{"compound": "slab model of the orthorhombic Pca21 Hf0.5Zr0.5O2 (001) surface (free-standing, 6 cation layers)", "system": "polar axis c, Hf and Zr in alternate planes, with 1 × (O replaced by N on the positive face and O replaced by F on the negative face) per 26 Å² cell", "method": "r2SCAN+rVV10", "remark": "not checked against measurements", "mean cation Bader charge in cation layer 1 (counted from the polarization's positive face) [e]": 2.51, "mean cation Bader charge in cation layer 2 (counted from the polarization's positive face) [e]": 2.60, "mean cation Bader charge in cation layer 3 (counted from the polarization's positive face) [e]": 2.67, "mean cation Bader charge in cation layer 4 (counted from the polarization's positive face) [e]": 2.67, "mean cation Bader charge in cation layer 5 (counted from the polarization's positive face) [e]": 2.67, "mean cation Bader charge in cation layer 6 (counted from the polarization's positive face) [e]": 2.64}
{"compound": "free-standing (001) slab of tetragonal (P42/nmc) ZrO2 with 6 cation layers", "system": "top and bottom surfaces each with 1 NH3 added per 26 Å², Miller indices of the 3.6 × 3.6 × 5.2 Å cell", "method": "r2SCAN+rVV10", "remark": "not checked against measurements; the film left that phase as it relaxed, and what it became depends on the search; sensitive to the arrangement of H", "mean cation Bader charge in cation layer 1 (counted from the face with the higher vacuum level) [e]": 2.62, "mean cation Bader charge in cation layer 2 (counted from the face with the higher vacuum level) [e]": 2.68, "mean cation Bader charge in cation layer 3 (counted from the face with the higher vacuum level) [e]": 2.68, "mean cation Bader charge in cation layer 4 (counted from the face with the higher vacuum level) [e]": 2.68, "mean cation Bader charge in cation layer 5 (counted from the face with the higher vacuum level) [e]": 2.67, "mean cation Bader charge in cation layer 6 (counted from the face with the higher vacuum level) [e]": 2.63}
{"compound": "slab model of the orthorhombic Pca21 HfO2 (011) surface (free-standing, 8 cation layers)", "system": "polar c axis, coverage of 1 HCl per 37 Å² on each face", "method": "r2SCAN+rVV10", "remark": "not checked against measurements; it may have no barrier to the lower form; only metastable", "mean cation Bader charge in cation layer 1 (counted from the polarization's positive face) [e]": 2.59, "mean cation Bader charge in cation layer 2 (counted from the polarization's positive face) [e]": 2.66, "mean cation Bader charge in cation layer 3 (counted from the polarization's positive face) [e]": 2.65, "mean cation Bader charge in cation layer 4 (counted from the polarization's positive face) [e]": 2.66, "mean cation Bader charge in cation layer 5 (counted from the polarization's positive face) [e]": 2.66, "mean cation Bader charge in cation layer 6 (counted from the polarization's positive face) [e]": 2.66}
{"compound": "suspended 12-cation-layer-thick TiO2 membrane cut parallel to the (100) plane of anatase (I41/amd)", "system": "uncovered surfaces", "method": "r2SCAN+rVV10", "remark": "not checked against measurements", "mean cation Bader charge in cation layer 1 (counted from the face with the higher vacuum level) [e]": 2.28, "mean cation Bader charge in cation layer 2 (counted from the face with the higher vacuum level) [e]": 2.33, "mean cation Bader charge in cation layer 3 (counted from the face with the higher vacuum level) [e]": 2.36, "mean cation Bader charge in cation layer 4 (counted from the face with the higher vacuum level) [e]": 2.36, "mean cation Bader charge in cation layer 5 (counted from the face with the higher vacuum level) [e]": 2.36, "mean cation Bader charge in cation layer 6 (counted from the face with the higher vacuum level) [e]": 2.36}